LDA predicts that 3R-ZrCl2 in R3m has a calculated bandgap of 0.8 eV.